[DFT (LDA)] tetragonal NbO8VY2 (#119) (remark: doubtful: it includes the strain energy of another functional's geometry): energy of mixing from YVO4 and YNbO4 in the I41/amd structure = 2.292 meV/atom